compound; system; functional; remark; trap depth E_c − E_t (2-/0) [eV]; trap depth E_c − E_t (-/0) [eV]; trap depth E_c − E_t (2-/-) [eV]
interstitial O₂ molecule in InGaZnO₄ (amorphous, 270 K/ps cooling); mean over sites next to voids; HSE06 (relaxed in HSE06); "a learned potential made the glass; not checked against measurements, and a related check on crystals missed"; 0.60; 0.79; 0.40